First-principles data

Q: What does GGA-PBE give for ordered Ge₀.₂₅Si₀.₇₅ in C2?
A: The shortest distance between non-H atoms is 2.338 Å.